DFT results

PBEsol+SOC gives spinel MgV₂O₄ (Fd3̄m, cubic) (+1.6% strain along the [001] axis, no transverse cell relaxation) (remark: not the ground state) a net spin moment of 0.56 Bohr magnetons per atom.

DFT (LDA) gives BaPdIn (P6̄m2, hexagonal) a lowest zone-center optical phonon frequency (negative if imaginary) of 57.34 cm^-1.

SevenNet-l3i5 (machine-learned potential) predicts that Sr2TiRuO6 (I4/m) (remark: without LO-TO splitting) has a highest optical phonon frequency at Γ of 742 cm^-1.

HISS predicts that MnAu2Ga (Fm-3m) (remark: without LO-TO splitting) has a highest optical phonon frequency at Γ of 175 cm^-1.

r²SCAN+rVV10+SOC predicts that NaCdP (P6₃/mmc, hexagonal) has an electron effective mass of 0.08 m_0.

vdW-DF predicts that Ba₂SrWO₆ (C2/m, monoclinic) has a mean atomic volume of 16.7 A^3/atom.

WC gives AlB2-type NbB₂ (P6/mmm, hexagonal) a density of electronic states g(E) within roughly 0.4 eV on either side of the Fermi level of 0.348 states/eV per atom.

DFT-PBEsol gives Nb7Pt (P4/mmm) a lowest zone-center optical phonon frequency (negative if imaginary) of 104.7 cm^-1.